DFT results

[GGA-PBEsol] tetragonal InKTe₂ (#140), (101) surface, 8.3 Å film: nearest-neighbor distance averaged over all atoms = 2.926 Å, extent of the slab's atomic coordinates along the surface normal = 6.621 Å, shortest interatomic distance d_min = 2.629 Å